Computed values

We ran DFT (r2SCAN) on CoNi2Cu in R-3m and found that its logarithmic volume derivative of the magnetic moment is 0.60 and its bulk modulus B is 204 GPa.
When Sr6PS2Br3 in C2/m is calculated with r²SCAN+rVV10, the resistivity–mean free path product along the worst axis is 29.6 ×10⁻¹⁶ Ω m².